* filled skutterudite PrFe$_{4}$P$_{12}$: revTPSS (remark: 4f moments left out) net magnetic moment μ 0.00 μ_B/atom
* β-pyrochlore CsOs$_{2}$O$_{6}$: rev-vdW-DF2 net magnetic moment μ 0.00 μ_B/atom
* CdI2-type iron(II) iodide: vdW-DF3-opt2 (remark: in its own antiferromagnetic order) net magnetic moment μ 0.00 μ_B/atom
* calcite-type iron borate (R$\bar{3}$c, #167): rVV10 (remark: in its own antiferromagnetic order) net magnetic moment μ 0.00 μ_B/atom
* cubic cobalt(II) oxide (Fm$\bar{3}$m, #225): AM05 (remark: in its own antiferromagnetic order) net magnetic moment μ 0.00 μ_B/atom
* LaOs2 (P63/mmc): optB86b-vdW net magnetic moment μ 0.00 μ_B/atom
* C15 ZrFe$_{2}$: LAK net magnetic moment μ 1.29 μ_B/atom [experimental value: saturation moment per atom 1.07 μB (C15)]
* USi3 (Pm-3m): MS2 net magnetic moment μ 0.00 μ_B/atom